{"formula": "InCdY2", "sg": "Fm-3m, cubic", "case": "(1 1 1) surface", "xc": "r2SCAN meta-GGA", "work function [eV]": 3.50}
{"formula": "HgCd2S3", "sg": "Cc", "xc": "derived from a search for surface states (r2SCAN+rVV10)", "remark": "may differ on a face or cut of like energy", "share of the crystal's semilocal gap that the face keeps [%]": 92}
{"formula": "Ni5Cu7", "sg": "P-3m1", "case": "(01-14) surface", "xc": "r2SCAN meta-GGA", "work function [eV]": 4.86}
{"formula": "Cd3TeS2", "sg": "Cmc2_1, orthorhombic", "xc": "r2SCAN+rVV10", "shear modulus [GPa]": 15, "Young's modulus [GPa]": 41}